La2NiGa (P21/m) was studied in r2SCAN meta-GGA, where its quadrupole coupling size (Ga) equals 20.2 MHz and its highest NQR line (Ga) equals 10.5 MHz.
Within r2SCAN meta-GGA, Li3Sc3ZrS8 (R-3m) is found to have a quadrupole coupling size (Sc) of 0.335 MHz, a highest NQR line (Sc) of 0.068 MHz, a field gradient Vzz (Zr) of 0.27 ×10²¹ V/m², a field gradient's asymmetry (Zr) of 0.00, a quadrupole coupling size (Zr) of 1.15 MHz and a highest NQR line (Zr) of 0.344 MHz.
KLiThBr6 (P-31c) was studied in r2SCAN+rVV10, where its quadrupole coupling size (Li) equals 0.010 MHz, its highest NQR line (Li) equals 0.005 MHz, its field gradient Vzz (Th) equals 1.45 ×10²¹ V/m², its field gradient's asymmetry (Th) equals 0.00, its quadrupole coupling size (Th) equals 109 MHz and its highest NQR line (Th) equals 32.7 MHz.
Within r2SCAN+rVV10, BaSrCuTe3 (Cmcm) is found to have a quadrupole coupling size (Sr) of 13.5 MHz, a highest NQR line (Sr) of 2.12 MHz, a field gradient Vzz (Cu) of 0.79 ×10²¹ V/m², a field gradient's asymmetry (Cu) of 0.02, a quadrupole coupling size (Cu) of 4.18 MHz and a highest NQR line (Cu) of 2.09 MHz.
InNbO4 (Pnc2) was studied in r2SCAN meta-GGA, where its quadrupole coupling size (Nb) equals 82.2 MHz and its highest NQR line (Nb) equals 12.8 MHz.
Within r2SCAN meta-GGA, Bi2ZnZrO6 (R3) is found to have a quadrupole coupling size (Zr) of 29.7 MHz and a highest NQR line (Zr) of 8.91 MHz.
Within r2SCAN meta-GGA, Zr2NbGe2 (P4/mbm) is found to have a quadrupole coupling size (Nb) of 5.17 MHz, a highest NQR line (Nb) of 0.861 MHz, a field gradient Vzz (Ge) of 7.30 ×10²¹ V/m², a field gradient's asymmetry (Ge) of 0.32, a quadrupole coupling size (Ge) of 34.6 MHz and a highest NQR line (Ge) of 5.72 MHz.
Within r2SCAN meta-GGA, Ba2SrAu (Pnna) is found to have a quadrupole coupling size (Sr) of 40.7 MHz and a highest NQR line (Sr) of 6.76 MHz.
Within r2SCAN meta-GGA, Cu2AgZn2Al2 (C2/m) is found to have a quadrupole coupling size (Al) of 0.938 MHz and a highest NQR line (Al) of 0.281 MHz.
Within r2SCAN+rVV10, NaBiSnCl6 (P-31c) is found to have a quadrupole coupling size (Cl) of 21.5 MHz and a highest NQR line (Cl) of 11.3 MHz.
CsRb2PaCl8 (P2/m) was studied in r2SCAN+rVV10, where its quadrupole coupling size (Rb) equals 17.2 MHz and its highest NQR line (Rb) equals 9.03 MHz.
Within r2SCAN+rVV10, CsAg2InBr6 (R3) is found to have a quadrupole coupling size (In) of 18.5 MHz and a highest NQR line (In) of 3.08 MHz.